Crystal & Method & Reacting Ta-Cl bond length in reactant 1 [Å] & MBO of the reacting Ta–Cl bond in reactant 1 & Ta Hirshfeld charge (first reactant) [e] & R_H–S (reacting bond in reactant 2) [Å] & Mayer bond order of the reacting H-S bond in the second reactant \\
\hline
reaction of Ta(CH$_3$)$_3$Cl$_2$ with CH$_3$SH to form Ta(CH$_3$S)(CH$_3$)$_3$Cl and HCl in the gas phase & ωB97X-D3(BJ) & 2.33 & 1.11 & 0.68 & 1.34 & 0.98 \\